## gas-phase dissociative ionization e⁻ + Pd(acac)2 → Pd(acac) + acac⁺ (rearranged) + 2 e⁻, acac: acetylacetonato
ωB97M-V//ωB97X-D3(BJ) results
remark: not checked against measurements
thermochemical threshold energy at 0 K: 11.60 eV

## the gas-phase dissociative ionization e⁻ + SiPhCl3 → SiPhCl2 + Cl⁺ + 2 e⁻
r2SCAN-D4//ωB97X-D3(BJ) results
remark: not checked against measurements
thermochemical threshold energy at 0 K: 17.63 eV